## tetragonal MgLa$_{2}$YO (magnesium lanthanum yttrium oxide) (space group P4/mmm), nitrogen-for-oxygen substitution, 1 of 6 replaced
r2SCAN results
substitution energy: 2.72 eV

## cubic Cr-Ir compound CrIr$_{3}$ (space group Pm$\bar{3}$m), niobium-for-chromium substitution, 1 of 8 replaced
r2SCAN results
substitution energy: -1.26 eV

## GeSi4 (space group I41/a), P substituting for Ge, 1 in 8
r2SCAN+SOC results
substitution energy: 0.37 eV

## hexagonal BiPSc$_{2}$ (space group P6$_{3}$/mmc), antimony-for-bismuth substitution, 1 of 8 replaced
LDA results
remark: doubtful: it includes the strain energy of another functional's geometry
substitution energy: -0.45 eV

## monoclinic FeCo$_{2}$AlC (iron cobalt aluminum carbide) (space group P2/m), molybdenum-for-iron substitution, 1 of 6 replaced
PBEsol results
substitution energy: 1.06 eV

## monoclinic Sc-Hf-Zn compound ScHf$_{2}$Zn$_{9}$ (space group C2/m), gallium-for-zinc substitution (site 2 of 3), 1 of 27 replaced
PBEsol results
substitution energy: -0.14 eV

## cubic U-Ni-In compound UNi$_{4}$In (space group F$\bar{4}$3m), germanium-for-indium substitution, 1 of 4 replaced
LDA results
remark: doubtful: it includes the strain energy of another functional's geometry
substitution energy: -0.20 eV

## monoclinic Ta$_{4}$NbN$_{5}$ (tantalum niobium nitride) (space group Cm), vanadium-for-tantalum substitution (site 3 of 4), 1 of 12 replaced
PBEsol results
substitution energy: 0.23 eV

## HfIr5Al4 (space group P4/mmm), Ag substituting for Ir (13-fold site), 1 in 20
SevenNet-0 (machine-learned potential) results
substitution energy: 1.74 eV

## orthorhombic Y$_{2}$Ir$_{3}$PtSi$_{4}$ (yttrium iridium platinum silicide) (space group C222), tin-for-silicon substitution (site 3 of 3), 1 of 12 replaced
SevenNet-l3i5 (machine-learned potential) results
substitution energy: 1.17 eV

## monoclinic MgB$_{7}$ (magnesium boride) (space group C2/m), lead-for-boron substitution (site 2 of 5), 1 of 56 replaced
LDA results
remark: doubtful: it includes the strain energy of another functional's geometry
substitution energy: 6.38 eV

## monoclinic ZrTe$_{3}$ (zirconium telluride) (space group P2$_{1}$/m), sulfur-for-tellurium substitution (site 1 of 3), 1 of 24 replaced
r2SCAN+D3(BJ) results
substitution energy: -0.73 eV

## tetragonal Mn-Co-Pd-Ni compound MnCoPd$_{3}$Ni$_{3}$ (space group P4mm), lithium-for-nickel substitution (next to 2 Co, 2 Mn, 6 Ni and 2 Pd), 1 of 12 replaced
MACE-MPA-0 (machine-learned potential) results
substitution energy: -0.02 eV

## Ru6Al5P (space group C2/m), Zn substituting for Al (site 2 of 3), 1 in 10
PBEsol results
substitution energy: 1.63 eV

## rhombohedral La$_{2}$O$_{3}$ (lanthanum oxide) (space group R$\bar{3}$), yttrium-for-lanthanum substitution (site 2 of 3), 1 of 12 replaced
WC results
remark: doubtful: it includes the strain energy of another functional's geometry
substitution energy: -0.45 eV

## tetragonal Hf-Pd-Sn compound HfPd$_{9}$Sn$_{2}$ (space group P4/mmm), arsenic-for-tin substitution, 1 of 4 replaced
PBEsol results
substitution energy: 1.45 eV

## NbW3Se5Te3 (space group P3m1), Br substituting for Se (site 3 of 5), 1 in 15
BEEF-vdW results
remark: doubtful: it includes the strain energy of another functional's geometry
substitution energy: 1.49 eV

## hexagonal GeRh$_{2}$SiZn$_{4}$ (space group P$\bar{6}$m2), gold-for-rhodium substitution (next to 3 Ge and 8 Zn), 1 of 8 replaced
BLYP results
remark: doubtful: it includes the strain energy of another functional's geometry
substitution energy: 1.64 eV

## monoclinic ZrMo$_{2}$O$_{8}$ (zirconium molybdenum oxide) (space group C2/m), selenium-for-oxygen substitution (site 3 of 3), 1 of 48 replaced
HSE06 results
remark: doubtful: it includes the strain energy of another functional's geometry
substitution energy: 1.98 eV

## orthorhombic Cl$_{2}$OOs (space group Immm), nitrogen-for-oxygen substitution, 1 of 9 replaced
LDA results
remark: doubtful: it includes the strain energy of another functional's geometry
substitution energy: 1.64 eV

## orthorhombic Ca$_{3}$InNSb$_{2}$ (space group Immm), germanium-for-antimony substitution, 1 of 10 replaced
LDA results
remark: doubtful: it includes the strain energy of another functional's geometry
substitution energy: 1.44 eV

## monoclinic YSc$_{3}$In$_{2}$N$_{6}$ (yttrium scandium indium nitride) (space group C2), carbon-for-nitrogen substitution (site 1 of 3), 1 of 18 replaced
r2SCAN results
substitution energy: 3.72 eV

## perovskite GeO$_{3}$Zn (space group Pnma), iron-for-zinc substitution, 1 of 8 replaced
PBEsol results
substitution energy: 1.41 eV

## ZnTe (space group P6422), Ta substituting for Zn, 1 in 12
r2SCAN results
substitution energy: 2.37 eV

## tetragonal AlP (aluminum phosphide) (space group P4$_{2}$/mnm), selenium-for-phosphorus substitution, 1 of 32 replaced
r2SCAN results
remark: doubtful
substitution energy: 0.79 eV

## rhombohedral Sc$_{3}$Ge$_{2}$ (scandium germanide) (space group R$\bar{3}$), titanium-for-scandium substitution (13-fold site), 1 of 18 replaced
optB88-vdW results
remark: doubtful: it includes the strain energy of another functional's geometry
substitution energy: 0.62 eV

## Mg2ScNbO6 (space group R3), Ru substituting for Nb, 1 in 4
MACE-MPA-0+D3(BJ) (machine-learned potential) results
substitution energy: 6.64 eV

## trigonal SSb$_{3}$Sc$_{5}$ (space group P$\bar{3}$1m), chlorine-for-sulfur substitution, 1 of 6 replaced
optB88-vdW results
remark: doubtful: it includes the strain energy of another functional's geometry
substitution energy: 0.84 eV

## tetragonal HfTaN (hafnium tantalum nitride) (space group P4/nmm), bismuth-for-tantalum substitution, 1 of 8 replaced
r2SCAN results
substitution energy: 3.25 eV

## rhombohedral Sr$_{3}$InCrO$_{6}$ (strontium indium chromium oxide) (space group R$\bar{3}$c), thallium-for-indium substitution, 1 of 4 replaced
PBEsol results
remark: not the ground state
substitution energy: 2.15 eV

## atokite (Pd$_{3}$Sn), ruthenium-for-tin substitution, 1 of 8 replaced
r2SCAN+rVV10 results
substitution energy: 3.16 eV

## orthorhombic AgCNS, iron-for-silver substitution, 1 of 8 replaced
r2SCAN results
substitution energy: 0.52 eV